First-principles data

| Compound | Symmetry | System | Theory | Remark | Result |
|---|---|---|---|---|---|
| Lu-doped anatase TiO$_2$ with 2 Lu substituting for Ti and 1 oxygen vacancy per 12 formula units | - | lowest-energy config. found, stress = 0, SG P1, ideal anatase axes, a ≤ b, single domain, const. strain, T = 0 K | PBEsol | the same calculation in r2SCAN+rVV10 missed its lab check | smallest principal component of the static permittivity tensor 20.7; middle principal value of the diagonalised static permittivity tensor 33.0; largest principal zero-frequency dielectric constant 53.8 |
| silanol-terminated SiO$_2$ (α-cristobalite, (101) face) with 4.9 single ≡Si–OH sites per nm² | - | O atom (in Cl4HOSi2; bonded to H and Si; accepting an H bond from O, donating an H bond to O) of the adsorbed product of the step O-Si(SiCl3)Cl2* + H2O → O-Si(SiCl3)Cl(OH)* + HCl (earlier: Si2Cl6 binds at O-H and loses Cl as HCl; SiCl3 = trichlorosilyl), surface coverage 0.61 nm⁻² | r²SCAN+rVV10 | the product may have lower forms | O–H bond length 0.98 Å; O–Si bond length 1.62 Å; accepted H-bond length (H···acceptor, O donor) 1.76 Å; H···O hydrogen-bond length (as donor) 1.79 Å; z − z(top heavy atom of the adsorbate-free surface) 1.2 Å |
| amorphous Al2O3 with 7.2 OH per nm² | - | isopropoxodimethylaluminium adsorbed on a full inhibitor layer of (dimethylamino)trimethylsilane (bound by SiMe3(NMe2) + H* → SiC3H9* + C2H7N; 2.7 per nm²), 1.11 nm² cell, gas at 10 Pa | transition-state theory on HSE06-D3(BJ)//r²SCAN+rVV10 | not checked against measurements; one patch of a glass that a learned potential made; the slab has a lower form; with estimated vibrations | log10(equilibrium coverage) of the molecularly adsorbed species at 250 °C, as a fraction of sites and with reactions neglected -7.0 |
| isolated neutral Rh–Sb atom pair | - | head-on impact, CM-frame energies, lowest electronic state obtained | scalar-relativistic Hartree-Fock | not checked against measurements | classical turning point at 3000 eV 0.515 Å |
| amorphous Si$_2$N$_2$O (1.7 NH$_2$/nm², 3.4 OH/nm², 3.4 NH/nm²) | - | reaction O-H* + SiH3Cl → O-SiH3* + HCl, 1.18 nm² supercell | ωB97M-V//r²SCAN+rVV10 | r2SCAN+rVV10 missed its lab check on barriers; its edge-sharing tetrahedra may be unusually reactive; one patch of a glass that a learned potential made; the slab has a lower form | activation barrier relative to the adsorbed state 0.68 eV; transition-state level, with the zero of energy at the separated reactants 0.19 eV |
| Ca$_7$Tl$_3$N$_2$ | Cmmm | r²SCAN geometry, c < a < b setting | HSE06 | - | ballistic conductance per unit area across the (111) plane 0.397 ×10¹⁵ S/m² |
| Mg-substituted polar orthorhombic Hf$_{0.5}$Zr$_{0.5}$O$_2$ with Mg on 6.25% of cation sites and 3.12% of the O sites vacant to compensate it | - | cell relaxed to zero stress, single Hf$_{15}$Zr$_{15}$Mg$_2$O$_{62}$ SQS, all units switched together via the tetragonal structure | LDA | not checked against measurements; the tetragonal structure is distorted | polarization reversal barrier 26.7 meV per formula unit; ΔE(reversed − initial), same dopant site occupancy 6.1 meV per formula unit; half the switched polarization along c 47.7 μC/cm² |
| amorphous gallium-zinc oxide (1:5 Ga:Zn) | - | Zn atom (neighbours O at 1.94, 1.96, 2.00 and 2.09 Å; nearest metal Ga at 2.86 Å; 4.67 Å from the defect) at an O vacancy holding one H (charge 0; as H on metal; the missing O was bonded to 1 Ga and 3 Zn; nearest metals Ga at 1.7 Å, Zn at 2.1 Å, Zn at 2.1 Å, Zn at 2.5 Å and Ga at 3.2 Å) | HSE06 on r²SCAN geometries | not checked against measurements; a learned potential made the glass; the isotropic part lacks core polarization; this form is never the stable one in HSE06 | A$_{iso}$(⁶⁷Zn) 4.4 MHz; zinc-67 principal hyperfine parameter A of smallest magnitude 4.0 MHz; principal ⁶⁷Zn hyperfine coupling constant of intermediate magnitude 4.1 MHz; ⁶⁷Zn HFC tensor principal value of greatest magnitude 5.1 MHz |
| gaseous Cu(nacnac)(CO) | - | nacnac: N,N'-dimethyl-2,4-pentanediiminato | PBE0-D3(BJ) | - | central-atom-to-ligand Cu-N distance 1.914 Å; central-atom-to-ligand Cu-C distance 1.768 Å; intrinsic atomic orbital (IAO) charge of the central Cu atom 0.84 e; q(Cu) of the central atom from Bader analysis 0.70 e |
| magnesium | I4/mmm | - | r²SCAN | not checked against measurements; in this method it relaxed into a higher symmetry; the lattice has imaginary phonons at 295 K in one or more functionals | a-axis Drude plasma energy squared 77.8 eV²; square of the intraband plasma energy along the c axis 77.7 eV² |
| magnesium oxide | Fm$\bar{3}$m | under (111)[1$\bar{1}$0] shear, all other stress components relaxed | r²SCAN | - | strain energy at 1.4% shear strain 0.7 meV/atom; strain energy at 3.5% shear strain 4.4 meV/atom; strain energy at 7% shear strain 17.1 meV/atom; strain energy at 10.5% shear strain 37.5 meV/atom; strain energy at 14% shear strain 64.3 meV/atom |
| Gd-doped layered hexagonal AlN (41.7% of cation sites, layers held flat) | - | zero stress, one Al$_{28}$Gd$_{20}$N$_{48}$ special quasirandom structure (SQS) | HSE06 on r²SCAN+rVV10 geometries | not checked against measurements | energy above the wurtzite phase 190.1 meV per formula unit |
| isolated neutral Cr–Re atom pair | - | head-on impact, CM-frame energies, lowest electronic state obtained | scalar-relativistic LDA | not checked against measurements | classical turning point at 300 eV 0.837 Å; classical turning point at 1000 eV 0.632 Å; classical turning point at 3000 eV 0.456 Å |
| adsorbate-free CoSi$_2$(111) cut to expose an intact Si-Co-Si sandwich layer | - | surface Co atom (bonded to 7 Si, and to S of the adsorbate; 0.3 Å below the adsorbate-free surface's top heavy atom) beside intact adsorbed EtSH, surface coverage 0.91 nm⁻² | r²SCAN ΔSCF on r²SCAN+rVV10 geometries | its lab check passed, but had no case like this; its calibration, in a metal, may not carry over | Co 2p3/2 binding energy (referenced to the Fermi level, calibrated to one measured line) 778.40 eV |
| the gas-phase dissociation SiH2Br⁻ → SiHBr⁻ + H | - | - | ωB97M-V//ωB97X-D3(BJ) | not checked against measurements | E$_{diss}$ at 0 K 3.25 eV |
| gas-phase ion-pair formation e⁻ + Cu(NH2)(acac) → Cu(NH2)⁺ + acac⁻ + e⁻ | - | acac: acetylacetonato | PBE0-D3(BJ)//ωB97X-D3(BJ) | not checked against measurements | thermochemical threshold E$_{th}$(0 K) 8.48 eV |
| Cr replacing Al at the 180° (10$\bar{1}$0) DW in wurtzite-phase AlN | - | IDB*-type inversion domain wall (zigzag), defect in the 0 charge state, areal defect density 1/93 Å⁻² | r²SCAN on r²SCAN+rVV10 geometries | not checked against measurements | trapping energy of the defect at the domain wall, positive if attractive 0.233 eV; magnitude of the energy change of the defect from one domain to the other 0.000 eV |
| cubic Laves phase Au$_2$Pb | - | r2SCAN lattice parameters and atomic positions | r²SCAN + Boltzmann transport with a constant mean free path | not checked against measurements | transverse Lorentz-force magnetoresistance Δρ/ρ (mean over three axes, B × MFP = 100 T nm) 10 %; transverse Lorentz-force magnetoresistance Δρ/ρ (mean over three axes, B × MFP = 1000 T nm) 300 %; longitudinal orbital magnetoresistance Δρ/ρ at Bℓ = 100 T nm, averaged over three axes 2.9 %; longitudinal orbital magnetoresistance Δρ/ρ at Bℓ = 1000 T nm, averaged over three axes 19 % |
| regular Si-O bond near the interface of nitrided SiO2 on Si(001) | - | 0.9 Å into the amorphous SiO2 from interface 1, total charge 0, reaction: among the atoms of Si-O + H2, a step that breaks H-H and forms Si-H and O-H | HISS | one path at one site in one model; a more direct path may be much lower; not checked against measurements | transition-state energy relative to the isolated neutral site and gas-phase H$_2$ 2.99 eV |
| freestanding ($\bar{1}$01)-oriented monoclinic HfO$_2$ (P21/c) thin film with a thickness of 8 cation layers | - | 3 O replaced by NH on each surface per 35 Å² cell | HSE06 on r²SCAN+rVV10 geometries | not checked against measurements; sensitive to the arrangement of H; the k-mesh can miss a band edge | average ionization potential of the two surfaces 5.29 eV; electron affinity referenced to the mean vacuum level of the two surfaces 0.78 eV; theoretical bandgap energy (counting any surface states) 4.51 eV |
| adsorbate-free Si(100) with buckled Si-Si dimers in a p(2×2) arrangement | - | Mo atom (in Cl2MoO; bonded to O and 2 Cl, and to Si of the surface) of reacted MoOCl4 (split into Cl2MoO (on Si) and 2 × Cl (on Si)), surface coverage 0.85 nm⁻² | r²SCAN+rVV10 | other products may be lower | Mo–O bond length 1.86 Å; minimum bond distance r$_{min}$(Mo–Cl) 2.23 Å; largest bond length d(Mo–Cl) 2.32 Å; length of the Mo-Si bond to the substrate 2.32 Å; z − z(top heavy atom of the adsorbate-free surface) 1.8 Å |
| gas-phase reaction GeCl2(OiPr)2 → GeCl2(OiPr) + OiPr | - | - | CCSD(T)//PBE0-D3(BJ) | not checked against measurements | BDE_298 386.4 kJ mol⁻¹ |
| gaseous PbH4⁺ | - | doublet, in loosely held pieces, cation of: lead tetrahydride | ωB97X-D3(BJ) | - | ZPE correction 0.636 eV; harmonic frequency of the softest vibrational mode 174 cm⁻¹; highest harmonic vibrational frequency 4202 cm⁻¹ |
| baddeleyite (zirconia) | - | interstitial In (In$_{\mathrm{i}}$) diffusion, path: the lowest for long-range travel within one plane, charge +3 | r²SCAN | a rival form or path lies close; not checked against measurements | lowest principal component of the activation elastic dipole tensor, transition state minus the orientation average of the ground state (positive if the crystal expands) 5.3 eV; intermediate principal value of the saddle-point elastic dipole tensor relative to the orientation-averaged ground state (positive = expansive) 11.4 eV; highest principal value of the activation elastic dipole tensor (saddle point minus orientation-averaged ground state, positive for expansion) 17.1 eV |
| one Ag atom on free-standing monolayer 1H-MoS2 with two S vacancies, one in each face and as close as they can be, at 2% biaxial tension | - | - | rev-vdW-DF2 on r²SCAN+rVV10 geometries | not checked against measurements | through-sheet diffusion barrier from where the atom lands 2.86 eV |
| gas-phase reaction Mo(CO)5 + Si(OH)(OSiH3)3 → MoH(OSi(OSiH3)3)(CO)5 | - | second reactant: a molecular model of a lone silanol; surface modeled: silica | PBE0-D3(BJ)//ωB97X-D3(BJ) | not checked against measurements; the product's new H bridges the metal and a ligand's carbon | ΔH$_{rxn}$ at 298 K 18.2 kJ mol⁻¹ |
| SiH3(NMe2) adsorbed on hydroxylated hexagonal La2O3(0001), with 10.0 OH per nm² | - | molecularly adsorbed at 0.83 per nm² | r²SCAN+rVV10 | one of several forms of this termination; the surface is metastable, as it has a lower form | net QTAIM charge of the adsorbate 0.04 e; adsorption-induced vacuum level shift 0.67 eV |
| Zn at the Σ11 (113)[1$\bar{1}$0] STGB of Ir (fcc) | - | dopant on Ir site, 2.72 dopant atoms/nm² | LAK + Landauer transport | the same calculation in r2SCAN missed its lab check on pure metals' clean boundaries; may not be converged | change in specific resistance relative to the clean grain boundary 0.194 fΩ m²; RA 0.492 fΩ m²; 1 − T̄ (T̄ = mean electron transmission probability) 49.7 %; Landauer conductance per unit area 1.009 ×10¹⁵ S/m² |
| decomposition of surface-bound SiI$_3$OCH$_3$ to surface-bound CH$_3$O and SiI$_3$ on silicon-terminated TaSi$_2$(10$\bar{1}$2) | - | - | r²SCAN+rVV10//rev-vdW-DF2 | not checked against measurements | ΔE$_{rxn}$ (species adsorbed separately) -1.26 eV |
| bare Mo(110) | - | reaction Mo(cht)(CO)3 → Mo(cht)(CO)2* + CO* (Mo(cht)(CO)3 = tricarbonyl(cycloheptatriene)molybdenum) at a full inhibitor layer of trimethoxy(propyl)silane (bound by Si(nPr)(OMe)3 → SiC5H13O2* + CH2O* + ½ H2; 2.0 per nm²), less one molecule per cell,, 1.54 nm² cell | optB88-vdW//r²SCAN+rVV10 | not checked against measurements; the inhibitors move aside, over an unknown barrier | final-state energy with products adsorbed, relative to reactants at infinite separation -5.20 eV |
| zinc-blende SiGe | - | Pd on the Si site, ordered alloy, lowest-energy configuration for each charge state | r²SCAN | not checked against measurements | relaxation volume for q = +1, E$_F$ at the VBM 1.6 Å3; relaxation volume in charge state +1 with the Fermi level at the conduction band minimum -1.2 Å3; minimum dE_f/dε over defect orientations for biaxial tensile strain in the (001) plane, q = +1, E$_F$ at the VBM -49 meV/%; (dE_f/dε_∥)_max over orientations, (001) biaxial strain, tension positive, q = +1, E$_F$ = E$_{VBM}$ 8 meV/%; minimum ∂E$_{form}$/∂ε over orientations, uniaxial tension along [110] with lateral relaxation, charge state +1, Fermi level at E$_v$ -69 meV/%; max ∂E$_{form}$/∂ε for [110] uniaxial stress, tension positive, maximum taken over orientations, charge state q = +1, ε$_F$ = VBM 21 meV/% |
| β-Si$_3$N$_4$(0001) terminated with 6.0 NH$_2$ and 6.0 NH groups per nm² | - | reaction N-TaCl4* + NH3 → N-TaCl3(NH2)* + HCl (co-reactant's ligand exchange; following N-H* + TaCl5 → N-TaCl4* + HCl; the grafted Ta is bonded to one N of the surface; one surface proton has also moved), 1.50 nm² surface cell | RPBE//r²SCAN+rVV10 | r2SCAN+rVV10 missed its lab check on barriers; other bonds change too; the saddle may be that of another motion | effective energy barrier including the desorption step (largest climb from any state to any later state) 1.28 eV |